Calculated properties

* slab model of the tetragonal HfO2 (001) surface (P42/nmc, free-standing, 6 cation layers), hkl in the 3.6 × 3.6 × 5.2 Å cell setting, 2 HCl/25 Å² adsorbed on each face: one-shot HSE06 on r²SCAN+rVV10 orbitals and geometries (remark: not checked against measurements; sensitive to the arrangement of H; the k-mesh can miss a band edge) ionisation energy (mean of both faces) 8.73 eV, electron affinity (mean of both faces) 3.37 eV, calculated band gap (counting any surface states) 5.36 eV
* anti-CdI2-type disilver monofluoride, DFT-r2SCAN optimised crystal structure: HSE06 product ρλ of resistivity and mean free path (constant mean free path, along a) 16.9 ×10⁻¹⁶ Ω m², product ρλ of resistivity and mean free path (constant mean free path, along c) 123 ×10⁻¹⁶ Ω m², product ρλ of resistivity and mean free path (constant mean free path, from the conductivity's mean over directions) 23.7 ×10⁻¹⁶ Ω m²
* clean AlN(10-10) slab, C atom (in CH3; bonded to 3 H, and to Al of the surface) of reacted SiMe3(NMe2) (split into C4H12NSi (on Al and N) and CH3 (on Al)), surface coverage 1.08 nm⁻²: r²SCAN on r²SCAN+rVV10 geometries (remark: other products may be lower) Bader charge of C (ground state) -0.71 e, Bader charge of C (with the core hole, counting its charge) -1.37 e, adsorbate's gain of Bader electrons with the core hole (which overstates the charge transfer) 0.18
* polar orthorhombic ZrO2 (space group Pca2₁), (001) thin film under 0% epitaxial strain, equal biaxial, single-domain, Cartesian 1 along the longest lattice vector, 3 along +P with fluorite as the zero of polarization: LDA (remark: not checked against measurements) elastic constant C11 405 GPa, elastic constant C22 394 GPa, elastic constant C33 373 GPa, elastic constant C23 133 GPa, elastic constant C13 129 GPa, elastic constant C12 167 GPa
* indium monophosphide, Ta_In, neutral charge state, spin magnetic moment 2 μB: r2SCAN displacement of Ta from the lattice site 0.00 Å
* cobalt disilicide in Fm-3m, silicon atoms randomly occupying cobalt lattice sites, 12.1 defects per 100 lattice sites, i.e. 36% of the Co sublattice: r²SCAN on PBEsol geometries (remark: a cell changed shape, which a film might not allow) rough share of the projected density of states at the Fermi level (on Co) 56 %, rough share of the projected density of states at the Fermi level (on Si) 44 %
* perovskite SrHfO3 with 1 Ga_Hf and 1 Ta_Hf substitutions in 8 formula units, lowest arrangement found, stress-free, space group P-1, pseudocubic axes a ≤ b ≤ c, single domain at 0 K and fixed strain: r²SCAN+rVV10 with PBEsol's Born charges and ε∞ (remark: this method missed its lab check) mean static permittivity 31.0, static permittivity along a 30.9, static permittivity along b 29.4, static permittivity along c 32.7
* BPSG oxide with atomic ratios B/Si = 3/14 and P/Si = 2/14 (simulation cell Si28B6P4O75), reaction P-O + H2O → P-OH + H-O of one molecule with one P-O bond, at one 1.58 Å bond picked for a low product, with the attacked P bonded to 4 O, and the leaving O to 1 P and 1 Si at an angle of 122° to the bond, in the product: r²SCAN+rVV10 (remark: the glass is a bond-switching model; other bonds change too) distance from the attacked P to the leaving O 2.76 Å, distance from the attacked P to the molecule's O 1.55 Å, distance from the molecule's O to the transferred H 3.35 Å, distance from the leaving O to the transferred H 0.97 Å
* bare Cu(111) surface, reaction [C2F3O2]* + Hf(NMe2)4 → NMe2* + [C2F3O2]Hf(NMe2)3* (Hf(NMe2)4 = tetrakis(dimethylamido)hafnium) at a full inhibitor layer of CF3COOH (bound by CF3COOH → C2O2F3* + ½ H2; 6.1 per nm²), surface cell area 1.48 nm²: rev-vdW-DF2//r²SCAN+rVV10 (remark: not checked against measurements; a lower path may exist; from a constrained structure, not a true saddle) transition-state energy (relative to the separated reactants) 4.45 eV
* Gd-substituted wurtzite GaN (8.33% cation-site substitution), cell relaxed to zero stress, single Ga44Gd4N48 SQS, lowest-energy polarization inversion path found with no imposed uniformity, 48 f.u.: r²SCAN+rVV10 (remark: 4f levels left out) volume per cation site (at the transition state) 24.24 Å³, c/a ratio (at the transition state) 1.645, calculated band gap (at the transition state) 2.11 eV
* bare Mo(110) surface, reaction BuNH2 → C4H10N* + H* (by C-H scission; BuNH2 = butylamine), surface cell area 1.12 nm²: r²SCAN+rVV10 (remark: this method missed its lab check on barriers) activation barrier (from the adsorbed state) 0.62 eV, transition-state energy (relative to the separated reactants) -1.05 eV
* clean α-Al2O3(0001) surface, ordered monolayer of the alcohol C12H26O (R-OH → RO* + H*, R = dodecyl, H* on a surface anion), areal density 2.56 nm⁻², 1-molecule supercell: rev-vdW-DF2 (remark: this kind of calculation missed its lab check; such changes were mostly too negative) change in work function on coating (the step in the vacuum level, with no band bending) 0.82 eV
* the reaction (Cp)* → CHCHCHCHCH* on Rh(111) precovered with 9.9 O per nm², 1.01 nm² cell: r²SCAN+rVV10//rev-vdW-DF2 (remark: the same calculation in rev-vdW-DF2 missed its lab check on clean surfaces' barriers; the layer rearranges into a higher form than its reference, and a lower one may exist; the search may have missed a lower arrangement of the layer; the slab's lower magnetic state isn't used) activation barrier from the adsorbed reactant 1.88 eV, reverse activation barrier from the adsorbed product 0.41 eV, energy of the transition state less that on the clean surface, both relative to the gas 1.93 eV
* an isolated pair of neutral Si and W atoms, lowest electronic state found, relative to the separate atoms: scalar-relativistic PBE0 (remark: not checked against measurements) interaction energy (0.6 Å apart) 802.5 eV, interaction energy (0.7 Å apart) 472.1 eV, interaction energy (0.8 Å apart) 293.1 eV
* wurtzite AlN with Be replacing Al at the 180° domain wall on (11-20), (11-20) armchair IDB, defect in the -1 charge state, 107 Å² of wall per defect, wall constrained to stay flat while moving: r²SCAN+rVV10 (remark: not checked against measurements) barrier for the same area of wall without the defect 2.042 eV
* the reactant complex of the gas-phase reaction MoOF4 + Si(NH2)4 → MoO(NH2)F3 + SiF(NH2)3, singlet; second reactant: a molecular model of an amino group; surface modeled: silicon nitride: PBE0-D3(BJ)//ωB97X-D3(BJ) (remark: not checked against measurements) enthalpy at 298 K relative to the separated reactants -95.7 kJ/mol
* low-density a-InGaZnO4 (ρ = 4.75 g/cm³), O atom (neighbours Ga at 1.87 Å (which has 4 O), In at 2.11 Å (4 O), In at 2.13 Å (5 O); 3.18 Å from the defect) at an O vacancy (charge +1; the missing O was bonded to 3 In and 1 Ga; nearest metals In at 2.0 Å, In at 2.3 Å, In at 2.5 Å, Ga at 2.7 Å and Zn at 3.5 Å): HSE06 on r²SCAN geometries (remark: a learned potential made the glass; this form is never the stable one in HSE06) net s spin on the atom (in its PAW sphere) 0.005 electrons, net p spin on the atom (in its PAW sphere) 0.064 electrons
* ionizing electron–LaCl3(AsH3) collision producing LaCl3 + AsH3⁺ + 2e in the gas phase: B2GP-PLYP-D3(BJ)//ωB97X-D3(BJ) (remark: not checked against measurements) thermochemical threshold energy at 0 K 10.40 eV
* scandium trialuminide in Pm-3m, vacancy-mediated Co diffusion, substitutional on the Al site, paired with V_Al: RPBE on r²SCAN geometries magnetic moment of Co (in the lowest state) 0.64 μB
* SiC (polytype 3C, space group F-43m, dopant Sb, Si-site dopant occupancy 6.25%, concentration 3.0×10²¹ cm⁻³), neutral dopants in a periodic supercell, undoped r2SCAN lattice parameters, without SOC: LAK on r²SCAN geometries (remark: not checked against measurements) number of free electrons per dopant 1
* surface reaction SiN(ads) → N(ads) + Si(ads) on Al-terminated RuAl(100): rev-vdW-DF2 N-Si distance in the transition state (breaking bond) 3.04 Å, magnitude of the transition state's imaginary frequency (rigid slab) 73 cm-1, net Bader charge on the adsorbate in the transition state -2.77 e, zero-point correction to the forward barrier -0.02 eV
* amorphous In-Ga oxide (In:Ga = 2:1), O atom (of a hydroxyl; neighbours In at 2.17 Å (which has 6 O), In at 2.21 Å (6 O), In at 2.34 Å (6 O); H at 1.007 Å; 1.01 Å from the defect) at interstitial H (charge -1; as a hydroxyl; nearest metals In at 2.4 Å, In at 2.6 Å, In at 2.7 Å, In at 2.8 Å and Ga at 3.1 Å): HSE06 ΔSCF on r²SCAN geometries (remark: a learned potential made the glass; metals trap two of the electrons, and in HSE06 such forms are almost never as stable as charge +1; without the cell's charged background, about 0.2 eV higher per unit of positive charge) core-level O 1s binding-energy shift (relative to its element's mean in the defect-free film) 1.31 eV
* O–Si pair (neutral atoms, isolated), lowest-energy electronic solution found, classical scattering integral over the repulsive part of the pair potential, energy as ECM: scalar-relativistic CCSD(T) (remark: not checked against measurements) momentum-transfer cross section (at 100 eV) 2.03 Å², momentum-transfer cross section (at 300 eV) 1.07 Å², momentum-transfer cross section (at 1000 eV) 0.443 Å², momentum-transfer cross section (at 3000 eV) 0.174 Å²
* gaseous SnH(OMe)2, name: hydridodimethoxotin: CCSD(T)//ωB97X-D3(BJ) (remark: not checked against measurements) vertical ionization energy 8.22 eV, adiabatic ionization energy 7.30 eV, vertical electron affinity 1.86 eV, adiabatic electron affinity 2.61 eV, anion vertical detachment energy 3.25 eV
* deprotonation of aqueous C4H6NO4⁻ to give C4H5NO4²⁻ and H⁺, ligand, in any protonation state: L-aspartate: LC-ωPBE-D3(BJ)/SMD//B3LYP-D4 with no outer waters and a literature proton hydration energy (remark: the same calculation in ωB97M-V/SMD missed its lab check; the method's mean absolute error on like measurements is 3.8 log units) pKa at 25 °C 14.8
* an isolated pair of neutral Cu and Ge atoms, lowest electronic state found, spin-unrestricted: scalar-relativistic ωB97M-V (remark: unlike r2SCAN's) net number of unpaired spins (0.4 Å apart) 1
* gallium mononitride, Ru_Ga, q = +1, defect density 1×10²⁰ cm⁻³, without phonon-carrier scattering, orientational average: HSE06 (partly with r²SCAN force constants) + T-matrix and Boltzmann transport (remark: the same calculation in r2SCAN missed its lab check on dopants that give free carriers; from a small supercell, whose images affect the defect strongly) lattice thermal conductivity at 300 K (with only the defect's mass change) 193 W/(m K)
* Si-terminated NbSi2(10-12) with one Nb atom 1.2 Å below the surface replaced by O, O shifts off the site during geometry optimization: rev-vdW-DF2 height of O above the clean surface's top atoms 0.36 Å, displacement of O from the lattice site 1.95 Å, distance from O to the nearest Si 1.70 Å, Bader charge of O -1.56 e, largest displacement of a host atom 0.83 Å
* process Br2 + In(OH)2(PH2)(H2O) → PH2Br + InBr(OH)2(H2O) in the aqueous phase, un-ionized molecules at 1 M in pure water, without explicit solvation: ωB97M-V/SMD//B3LYP-D4 (remark: checked against only a few measurements) Gibbs energy of reaction at 25 °C -196.0 kJ/mol, electronic energy of reaction -196.2 kJ/mol
* clean Si(001)-(2×1) surface with one Sn substituted just below the reaction site, reaction SiH3CH3(g) → SiH2CH3* + H* (dissociative adsorption) at the two atoms of one dimer (bare Si and bare Si), 2.36 nm² supercell: HSE06-D3(BJ)//r²SCAN+rVV10 (remark: r2SCAN+rVV10 missed its lab check on barriers) activation barrier (from the adsorbed state) 0.36 eV, transition-state energy (relative to the separated reactants) -0.38 eV, reverse barrier 2.02 eV, overall barrier (largest rise from any state to a later one) 0.36 eV
* Sc- and Nb-codoped o-ZrO2 (Pca2₁), Sc at 12.5% and Nb at 12.5% of the cation sublattice, no applied stress, one SQS realization with cell contents Zr24Sc4Nb4O64: r2SCAN (remark: not checked against measurements) lattice constant a 5.268 Å, lattice constant b 5.038 Å, lattice constant c 5.072 Å
* wz-AlN:Sc (41.7 at.% of cations) with Sc in unbroken [0001] columns, single-domain configuration, supercell of Al28Sc20N48, σij = 0 for all components: r²SCAN+rVV10 piezoelectric constant e33 2.98 C/m², piezoelectric constant e31 -0.82 C/m², piezoelectric constant e15 -0.22 C/m², piezoelectric constant e31,f of a clamped film -3.04 C/m²